DFT results

1. neutral Zn atom interacting with a neutral Mo atom in vacuum, putative electronic ground state: scalar-relativistic r²SCAN HOMO energy at 2.2 Å -4.12 eV, HOMO energy at 2.4 Å -4.22 eV, HOMO energy at 2.6 Å -4.32 eV
2. interstitial H in non-crystalline In-Zn oxide of metal ratio In:Zn = 1:3, 153-atom supercell, sample 2, E_F at the CBM, referenced to ½H₂: DD-PBE0 (remark: a learned potential made the glass; not checked against measurements; includes a lasting rearrangement of the glass) energy of formation at the most favourable site as a hydroxyl group with two neighbouring trapped electrons (charge -1) 0.19 eV